Calculated properties

We ran HSE06 on r2SCAN+rVV10 geometries on layered hexagonal (held flat) AlN with Be on 12.5% of the cation sites and Sn on 12.5% of the cation sites (stress-free, one quasi-random Al36Be6Sn6N48 cell) (remark: not checked against measurements) and found that its valence band top measured from that of the wurtzite phase, using anion alignment is 1.32 eV and its conduction-band offset relative to the wurtzite phase, aligned at the anions is 0.55 eV.

We ran HSE06 on r2SCAN+rVV10 geometries on Mg-substituted ZnS in the zinc blende structure, with a Mg cation site fraction of 8.33% (zero stress, one Zn44Mg4S48 special quasirandom structure (SQS)) (remark: not checked against measurements) and found that its valence band top measured from that of the wurtzite phase, using anion alignment is -0.01 eV and its conduction-band offset relative to the wurtzite phase, aligned at the anions is -0.08 eV.